{"compound": "(B + F)-doped rutile TiO2 (16-f.u. cell, 1 Ti replaced with B, 1 O replaced with F)", "system": "minimum-energy configuration among those examined, no residual stress, sp. gr. P1, rutile parent-cell axes (a ≤ b)", "method": "PBEsol on r²SCAN+rVV10 geometries", "remark": "not checked against measurements; the rutile cell can't hold a distortion that may lower it", "mean Born effective charge Z*aa of O [e]": -2.90, "mean oxygen dynamical effective charge along the b axis [e]": -2.89, "average c-axis Born charge of oxygen [e]": -3.56, "mean Born effective charge Z*aa of F [e]": -1.81, "mean fluorine dynamical effective charge along the b axis [e]": -1.96, "average c-axis Born charge of fluorine [e]": -1.46}
{"compound": "K/Nb co-doped perovskite CaTiO3 (2 K_Ca + 2 Nb_Ti per 8 f.u.)", "system": "Cc (No. 9), one stress-free SQS cell, pseudocubic setting with a ≤ b ≤ c", "method": "PBEsol on r²SCAN+rVV10 geometries", "remark": "not checked against measurements", "mean Born effective charge Z*aa of O [e]": -3.08, "mean oxygen dynamical effective charge along the b axis [e]": -3.08, "average c-axis Born charge of oxygen [e]": -2.79}